DFT results

optB88-vdW//r²SCAN+rVV10 run on bare Ru(0001) slab, MoO2Cl2 adsorbed on a full inhibitor layer of ethanol (bound by EtOH → C2H5O* + ½ H2; 5.7 per nm²), 1.57 nm² surface unit cell (remark: not checked against measurements; the adsorbed precursor is ionized, so this holds only at about one per cell) finished: energy of molecular adsorption, with negative values meaning bound = -0.81 eV
r²SCAN+rVV10 run on bare W(110), methoxo(methyl)bis(methylcyclopentadienyl)hafnium adsorbed on a full inhibitor layer of 3-hexyne (bound by hexyne → C6H9* + ½ H2; 3.4 per nm²), 1.48 nm² cell (remark: not checked against measurements) finished: energy of molecular adsorption, with negative values meaning bound = -0.74 eV
r²SCAN+rVV10 run on amorphous SiO2 with 4.1×10¹⁴ OH/cm², tricarbonyl(trimethylenemethane)ruthenium adsorbed on a full inhibitor layer of butyl(dimethylamino)dimethylsilane (bound by SiMe2(nBu)(NMe2) + H* → SiC6H15* + C2H7N; 2.1 per nm²), less one molecule per cell,, 1.45 nm² surface unit cell (remark: not checked against measurements; one patch of a glass that a learned potential made; the slab has a lower form) finished: energy of molecular adsorption, with negative values meaning bound = -0.68 eV
r²SCAN+rVV10 run on amorphous-like RuO2 layer on Ru(0001) with 3.8 surface OH per nm² (modelling Ru's native oxide), HfCl4 adsorbed on a full inhibitor layer of aniline (bound by aniline + OH* → C6H6N* + H2O; 3.8 per nm²), 1.57 nm² surface unit cell (remark: not checked against measurements; one patch of a glass that a learned potential made) finished: energy of molecular adsorption, with negative values meaning bound = -0.53 eV
optB88-vdW//r²SCAN+rVV10 run on bare Cu(111) slab, butyltrihydroxysilane adsorbed, 0.88 nm² surface unit cell (remark: not checked against measurements; crowded by its periodic images) finished: energy of molecular adsorption, with negative values meaning bound = -0.99 eV
r²SCAN+rVV10 run on a-Si3N4 with 4.3 NH2/nm² and 4.3 NH/nm², (1,3-cyclohexadiene)(p-cymene)ruthenium adsorbed on a full inhibitor layer of acetylacetone (enol) (bound by Hacac + NH2* → C5H7O2* + NH3; 3.4 per nm²), 1.16 nm² surface unit cell (remark: not checked against measurements; one patch of a glass that a learned potential made; the slab has a lower form) finished: energy of molecular adsorption, with negative values meaning bound = -0.82 eV
HSE06-D3(BJ)//r²SCAN+rVV10 run on amorphous TiO2 with 4.1×10¹⁴ OH/cm², tetrakis(dimethylamido)hafnium adsorbed on a full inhibitor layer of acetic acid (bound by AcOH + OH* → C2H3O2* + H2O; 4.1 per nm²), less one molecule per cell,, 1.46 nm² surface unit cell (remark: not checked against measurements; one patch of a glass that a learned potential made) finished: energy of molecular adsorption, with negative values meaning bound = -1.13 eV
rev-vdW-DF2//r²SCAN+rVV10 run on bare Mo(110), (diisopropylamino)silane adsorbed on a full inhibitor layer of aniline (bound by aniline → C6H6N* + ½ H2; 2.6 per nm²), less one molecule per cell,, 1.54 nm² cell (remark: not checked against measurements) finished: energy of molecular adsorption, with negative values meaning bound = -3.15 eV